Simulation summary

Compound  System  Method  Remark  Result
α-cristobalite SiO$_{2}$(101) with single silanols (one OH per surface Si) at 4.9 per nm²  reaction O-SiMe2(NMe2)* + NH2 → O-SiMe2(NMeCH2)* + NH3 (hydrogen abstraction by a radical; following O-H* + SiMe2(NMe2)2 → O-SiMe2(NMe2)* + HNMe2; the grafted Si is bonded to one O of the surface), 1.63 nm² cell  RPBE//r2SCAN+rVV10  not checked against measurements; depends on whether the radical takes a hydrogen bond  barrier height referenced to the adsorbed state 0.04 eV; energy of the transition state above the separated reactants 0.00 eV; reverse barrier from the adsorbed products 0.75 eV; overall activation energy, largest rise from any state to a later one, with desorption included 0.06 eV
clean (111) surface of silicon in its 2×2 adatom reconstruction  reaction SnH4(g) → SnH3* + H* (dissociative adsorption; SnH3 goes to the Si adatom and H to the Si rest atom) at an adatom and the nearest rest atom (bare Si and bare Si), 1.54 nm² cell  r2SCAN+rVV10  this method missed its lab check on barriers; a barrierless path may exist; a lower path may exist  barrier height referenced to the adsorbed state 0.11 eV; energy of the transition state above the separated reactants -0.17 eV; overall reaction barrier, maximum energy rise from any state to a subsequent state 0.11 eV
NH$_{2}$/NH-terminated amorphous Si$_{3}$N$_{4}$ (4.3 NH$_{2}$/nm², 4.3 NH/nm²)  reaction N-H* + Hf(MeCp)2Me(OMe) → N-Hf(MeCp)2Me* + MeOH (Hf(MeCp)2Me(OMe) = methoxo(methyl)bis(methylcyclopentadienyl)hafnium), 1.16 nm² cell  r2SCAN+rVV10  this method missed its lab check on barriers; its edge-sharing tetrahedra may be unusually reactive; one patch of a glass that a learned potential made; the slab has a lower form  surface reaction barrier starting from the adsorbed state 0.96 eV; saddle-point energy relative to the isolated reactants -0.08 eV
(110)-oriented Si with an otherwise H-saturated surface  reaction SiCl3* + H* → SiCl2* + HCl(g) (elimination from an adsorbed fragment; the group's Cl leaves with the other site's H, and its Si atom bonds to that site) at two bonded surface atoms (Ge-SiCl3 and Ge-H), 1.25 nm² cell  r2SCAN+rVV10  not checked against measurements; the saddle may be that of another motion  activation energy E$_{a}$ 2.67 eV; reverse barrier from the adsorbed products 0.49 eV
amorphous HfO$_{2}$ with 6.7×10¹⁴ F atoms/cm²  ligand transfer F* + SiBr4 → Br* + SiFBr3, which hands Br to a top Hf atom (originally bonded to 5 F and 1 O), 1.19 nm² cell  RPBE//r2SCAN+rVV10  r2SCAN+rVV10 missed its lab check on barriers; a higher saddle may lie on the way; one patch of a glass that a learned potential made; the barrier may be largely the molecule's release from another site; the surface is metastable, as it has a lower form  E(TS) − E(adsorbed state) 0.76 eV; ΔE$_{TS}$ (relative to the separated reactants) 1.13 eV; reverse barrier from the adsorbed products 0.89 eV; overall energy barrier, desorption included (largest energy rise from any state to any later state) 1.13 eV